According to DFT (r2SCAN), Ta3Ru4Cu (Pmmm) (+3% uniaxial strain along [001]) has a wavenumber of the lowest-lying optical phonon at the Brillouin zone centre (negative if imaginary) of 77.03 cm⁻¹. At the DFT (r2SCAN) level, rhombohedral Mg2Pb2SnS5 (R3m, rhombohedral) (at 2 GPa) shows a wavenumber of the lowest-lying optical phonon at the Brillouin zone centre (negative if imaginary) of 37.58 cm⁻¹. According to DFT (r2SCAN), rhombohedral MgCd2Zn2S5 (R3m, rhombohedral) has a wavenumber of the lowest-lying optical phonon at the Brillouin zone centre (negative if imaginary) of 32.92 cm⁻¹, an orientation-averaged phonon thermal conductivity at 300 K of 8.146 W m⁻¹ K⁻¹, a lattice contribution to the thermal conductivity normal to the c axis at 300 K of 9.674 W m⁻¹ K⁻¹ and an average lattice thermal conductivity of the isotopically pure crystal at 300 K of 8.447 W m⁻¹ K⁻¹. At the DFT (LDA) level, rhombohedral SrGeS2 (R-3m, rhombohedral) shows a wavenumber of the lowest-lying optical phonon at the Brillouin zone centre (negative if imaginary) of 65.60 cm⁻¹. According to DFT (r2SCAN), orthorhombic Mg2CdZnTe4 (Pmm2, orthorhombic) (+3.38% shear strain between [010] and [100]) has a wavenumber of the lowest-lying optical phonon at the Brillouin zone centre (negative if imaginary) of 36.74 cm⁻¹, an average high-frequency dielectric constant of 6.180 and a static refractive index n(0) averaged over directions of 2.486. According to PET-MAD-S 1.6 (machine-learned potential), Ta2NbAsP2 (Amm2) has a wavenumber of the lowest-lying optical phonon at the Brillouin zone centre (negative if imaginary) of 134.9 cm⁻¹. At the DFT (r2SCAN) level, orthorhombic Y2Mn2CoNiGe4 (C222, orthorhombic) shows a wavenumber of the lowest-lying optical phonon at the Brillouin zone centre (negative if imaginary) of 54.78 cm⁻¹. At the DFT-PBEsol level, RbAu2PSe4 (I222) shows a wavenumber of the lowest-lying optical phonon at the Brillouin zone centre (negative if imaginary) of 11.61 cm⁻¹.